{"compound": "orthorhombic In2AlAs2Sb", "space_group": "Imm2", "system": "(010) surface plane, 4.3 Å slab", "method": "PBE+D3", "electron affinity [eV]": 3.49}
{"compound": "orthorhombic ordered Mg0.25Zn0.75S", "space_group": "Pmn21", "system": "(100) surface plane, 5.7 Å slab", "method": "PBE+D3(BJ)", "electron affinity [eV]": 2.71}
{"compound": "trigonal antimony triiodide", "system": "2D slab, 2 monolayers", "method": "r2SCAN+D3(BJ)", "electron affinity [eV]": 3.88}
{"compound": "monoclinic Hf2TiS3Se3", "space_group": "Cm", "system": "2D slab, 2 monolayers", "method": "HSE06", "electron affinity [eV]": 5.14}
{"compound": "cubic Na3SbSe4", "space_group": "I-43m", "system": "(001) surface, 18.5 Å film", "method": "PBE", "electron affinity [eV]": 4.52}
{"compound": "PbCdSSe", "space_group": "R3m", "system": "(11-20) surface, 8.3 Å film", "method": "PBEsol", "electron affinity [eV]": 3.64}
{"compound": "trigonal ordered InP0.5Sb0.5", "space_group": "P3m1", "system": "(11-20) surface plane, 4.4 Å slab", "method": "PBEsol", "electron affinity [eV]": 3.69}
{"compound": "SnGe2S5Se", "system": "sheet", "method": "PBE", "remark": "doubtful", "electron affinity [eV]": 5.64}
{"compound": "Ta2O5", "space_group": "Pmmn", "system": "(010) surface, 19.5 Å film", "method": "r2SCAN", "electron affinity [eV]": 4.41, "measured": "Ta2O5 (phase not stated): electron affinity 3.3 eV"}
{"compound": "InS", "space_group": "P-6m2", "system": "sheet, 1 layer", "method": "HSEsol", "electron affinity [eV]": 4.25}
{"compound": "Mg3ZnO4", "system": "(100) film, about 8 Å thick, with Sn for the outermost Mg", "method": "HSE06@PBE", "electron affinity [eV]": 2.88}
{"compound": "Al3P2As", "space_group": "P3m1", "system": "(11-20) surface, 7.8 Å film", "method": "LDA", "electron affinity [eV]": 4.60}
{"compound": "hexagonal BiTeCl (bismuth telluride chloride)", "space_group": "P63mc", "system": "2D slab, 2 monolayers", "method": "PBE+D3(BJ)", "remark": "doubtful", "electron affinity [eV]": 5.78}
{"compound": "rutile germanium oxide", "space_group": "P42/mnm", "system": "(001) surface plane, 4.3 Å slab", "method": "PBEsol+D3(BJ)", "electron affinity [eV]": 6.17}
{"compound": "monoclinic ordered Ga0.5Al0.5As", "space_group": "Cm", "system": "(010) surface plane, 10.1 Å slab", "method": "HSE06@PBE", "electron affinity [eV]": 4.15}
{"compound": "tetragonal GaNbO4 (gallium niobate)", "space_group": "I-4m2", "system": "(100) surface plane, 5.7 Å slab", "method": "BLYP", "electron affinity [eV]": 4.36}